1. hexagonal VSe2 (P-6m2), ultrathin sheet, 1 layer: HSE06+D3 cleavage energy 0.31 J/m²
2. trigonal TaFeTe2 (P3m1), ultrathin sheet, 2 layers: rVV10 cleavage energy 0.48 J/m²
3. Hf2Zr3S7Se3 (Cm), sheet, 2 layers: rVV10 cleavage energy 0.40 J/m²
4. orthorhombic GeAs2 (Pbam), ultrathin sheet, 2 layers: rVV10 cleavage energy 0.46 J/m²
5. monoclinic PtPdSe4 (C2/m), ultrathin sheet, 1 layer: LDA cleavage energy 0.60 J/m²
6. H2Cd2O3 (P-3m1), sheet, 2 layers: r²SCAN+D3(BJ) cleavage energy 0.51 J/m²
7. hexagonal GeS (P63mc), ultrathin sheet, 1 layer: rVV10 cleavage energy 0.44 J/m²
8. monoclinic HfTaV2S8 (P2/m), ultrathin sheet, 2 layers: r²SCAN+D3(BJ) cleavage energy 0.43 J/m²
9. trigonal Mg2Al2S3Te2 (P-3m1), ultrathin sheet, 2 layers: SCAN+rVV10 cleavage energy 0.21 J/m²
10. orthorhombic HRhS2 (Pmn21), ultrathin sheet, 2 layers: rVV10 cleavage energy 0.43 J/m²
11. tetragonal LaOAt (P4/nmm), ultrathin sheet, 2 layers: r²SCAN+D3(BJ) cleavage energy 0.27 J/m²
12. monoclinic ZrTi2Sn2Se10 (C2/m), ultrathin sheet, 2 layers: r²SCAN+D3(BJ) cleavage energy 0.35 J/m²
13. monoclinic Bi2Sb4SeTe8 (C2/m), ultrathin sheet, 1 layer: rVV10 cleavage energy 0.43 J/m²
14. monoclinic ordered W0.2Mo0.8SSe (Cm), ultrathin sheet, 1 layer: SevenNet-0+D3(BJ) (machine-learned potential) cleavage energy 0.50 J/m²
15. orthorhombic ZrSnS3Se (Pmn21), ultrathin sheet, 1 layer: PET-OMat-S+D3(BJ) (machine-learned potential) cleavage energy 0.35 J/m²
16. orthorhombic CdHgAsBr (Pmma), ultrathin sheet, 2 layers: HSE06+D3 cleavage energy 0.27 J/m²